First-principles data

r²SCAN-D4//ωB97X-D3(BJ) run on gaseous IrF4I2 (remark: the doublet is spin-contaminated, so the true gap may be twice this; a species has a lower, rearranged form; strong spin-orbit coupling is left out) finished: energy of the doublet relative to the quartet = 34.0 kJ/mol